Simulation summary

* MgCl$_{2}$ surface with (10$\bar{1}$4) orientation, reaction Mg* + 2 Cl* + 2 PEt3(g) → Mg vacancy + MgCl2(PEt3)2(g) at a top Mg atom (originally bonded to 5 Cl), 1.56 nm² cell: HSE06-D3(BJ)//r2SCAN+rVV10 (remark: not checked against measurements) overall energy of reaction per atom etched 0.98 eV
* clean (101) surface of anatase TiO$_{2}$, reaction Ti* + 4 HCOOH(g) → Ti vacancy holding 4 H + Ti(HCOO)4(g) at a top Ti atom (originally bonded to 5 O), 1.55 nm² cell: ωB97M-V//r2SCAN+rVV10 (remark: r2SCAN+rVV10 missed its lab check on which materials etch; the last uptake includes an O atom's return to its site) overall energy of reaction per atom etched -0.54 eV
* Ag(111) with a single adatom, reaction Ag* + HI(g) + PMe3(g) → AgI(PMe3)(g) + 0.5 H2(g) at the added Ag atom (originally bonded to 3 Ag), 1.80 nm² cell: RPBE//r2SCAN+rVV10 (remark: not checked against measurements) overall energy of reaction per atom etched -1.28 eV
* ZnO(s) (space group P63mc), etch reaction ZnO(s) + 2 HCl(g) + CH3CN(g) → ZnCl2(CH3CN)(g) + H2O(g): r2SCAN+rVV10 overall energy of reaction per atom etched -0.56 eV
* AlF$_{3}$(s) (space group R-3c), etch reaction AlF3(s) + HI(g) → AlF2I(g) + HF(g): RPBE//r2SCAN+rVV10 (remark: only r2SCAN+rVV10 has a lab check's verdict) overall energy of reaction per atom etched 2.09 eV
* F-terminated m-HfO$_{2}$($\bar{1}$11) (18.3 F nm⁻²), reaction Hf* + 4 F* + 3 Hhfac(g) → Hf vacancy + HfF(hfac)3(g) + 3 HF(g) at a top Hf atom (originally bonded to already come out onto the surface, 6.3 Å from its site, and has 6 F), in a rebuilt form of the surface, 1.31 nm² cell: ωB97M-V//r2SCAN+rVV10 (remark: r2SCAN+rVV10 missed its lab check on which materials etch; the surface has many rebuilt forms, and lower ones may exist; the surface is metastable, as it has a lower form) overall energy of reaction per atom etched 2.18 eV
* LaF$_{3}$(s) (space group P-3c1), etch reaction LaF3(s) + 2 NMe3(g) → LaF3(NMe3)2(g): RPBE//r2SCAN+rVV10 (remark: only r2SCAN+rVV10 has a lab check's verdict) overall energy of reaction per atom etched 1.19 eV
* fluorinated α-Al$_{2}$O$_{3}$ (0001) surface with an F coverage of 15.3 nm⁻², reaction Al* + 3 F* + 3 CH3OH(g) → Al vacancy + Al(OCH3)3(g) + 3 HF(g) at a top Al atom (originally bonded to 3 O and 3 F), 1.37 nm² cell: ωB97M-V//r2SCAN+rVV10 (remark: r2SCAN+rVV10 missed its lab check on which materials etch) overall energy of reaction per atom etched 6.17 eV